Computed values

r2SCAN predicts that L21 Pd2HfSn has an α_sol (flat surface) of 50 %, a plasmonic quality factor −ε_1/ε_2 at 633 nm of 0.00, a reflectance at 633 nm of 53 % and a visible light transmittance of a film 10 nm thick of 29 %. r2SCAN+rVV10 gives In3TaF6 in P-31m, no. 162 an α_sol (flat surface) of 36 %, a plasmonic quality factor −ε_1/ε_2 at 633 nm of 4.37, a reflectance at 633 nm of 63 %, a visible light transmittance of a film 10 nm thick of 75 %, a polarization-dependent reflectance difference (633 nm) of 83 points and a ratio of the two largest principal plasma energies (smaller/larger) of 1. r2SCAN+rVV10 predicts that LiIn3Bi in I4mm, no. 107 has an α_sol (flat surface) of 18 %, a plasmonic quality factor −ε_1/ε_2 at 532 nm of 1.59, a reflectance at 532 nm of 83 %, a visible light transmittance of a film 10 nm thick of 13 %, a polarization-dependent reflectance difference (532 nm) of 6 points and a ratio of the two largest principal plasma energies (smaller/larger) of 1. r2SCAN+rVV10 gives Sn4Sb5Te3 in P-3m1, no. 164 an α_sol (flat surface) of 18 %, a plasmonic quality factor −ε_1/ε_2 at 633 nm of 1.36, a reflectance at 633 nm of 82 %, a visible light transmittance of a film 10 nm thick of 16 %, a polarization-dependent reflectance difference (633 nm) of 2 points and a mean imaginary relative permittivity ε″ due to interband transitions in the 800–2500 nm range of 109.6. r2SCAN predicts that CsPd2Si2 in I4/mmm has an α_sol (flat surface) of 48 %, a plasmonic quality factor −ε_1/ε_2 at 800 nm of 0.00, a reflectance at 800 nm of 46 %, a visible light transmittance of a film 10 nm thick of 35 %, a polarization-dependent reflectance difference (800 nm) of 11 points and a ratio of the two largest principal plasma energies (smaller/larger) of 1. r2SCAN gives CuBeAl in Imma, no. 74 an α_sol (flat surface) of 34 %, a plasmonic quality factor −ε_1/ε_2 at 250 nm of 0.89, a reflectance at 250 nm of 60 % and a visible light transmittance of a film 10 nm thick of 12 %. r2SCAN predicts that CaNi4B in P6/mmm, no. 191 has an α_sol (flat surface) of 40 %, a plasmonic quality factor −ε_1/ε_2 at 250 nm of 0.04, a reflectance at 250 nm of 37 % and a visible light transmittance of a film 10 nm thick of 26 %. r2SCAN predicts that Li2B in Cmcm, no. 63 has an α_sol (flat surface) of 45 %, a plasmonic quality factor −ε_1/ε_2 at 250 nm of 0.26, a reflectance at 250 nm of 44 %, a visible light transmittance of a film 10 nm thick of 52 %, a polarization-dependent reflectance difference (250 nm) of 55 points and a ratio of the two largest principal plasma energies (smaller/larger) of 0.56. r2SCAN+rVV10 predicts that BaZnSb2 in I4/mmm, no. 139 has an α_sol (flat surface) of 54 %, a plasmonic quality factor −ε_1/ε_2 at 633 nm of 0.00, a reflectance at 633 nm of 27 %, a visible light transmittance of a film 10 nm thick of 51 %, a polarization-dependent reflectance difference (633 nm) of 11 points and a ratio of the two largest principal plasma energies (smaller/larger) of 1. r2SCAN gives BaPt2Al2 in I4/mmm an α_sol (flat surface) of 33 %, a plasmonic quality factor −ε_1/ε_2 at 633 nm of 1.03, a reflectance at 633 nm of 73 % and a visible light transmittance of a film 10 nm thick of 33 %. r2SCAN predicts that OsO2Cl in P4/mmm, no. 123 has an α_sol (flat surface) of 20 % and a visible light transmittance of a film 20 nm thick of 41 %. r2SCAN predicts that Li2PdPt in R-3m, no. 166 has an α_sol (flat surface) of 38 %, a plasmonic quality factor −ε_1/ε_2 at 633 nm of 0.79, a reflectance at 633 nm of 58 % and a visible light transmittance of a film 10 nm thick of 50 %.